tetragonal Li$_{4}$Ti$_{2}$SiGeO$_{10}$ in P-4m2 by DFT-PBEsol (remark: doubtful: the cell and its end members may not have kept one structure) → enthalpy of mixing ΔH$_{mix}$ from the P4/nmm end members Li$_{2}$TiGeO$_{5}$ and Li$_{2}$TiSiO$_{5}$ 1.750 meV per atom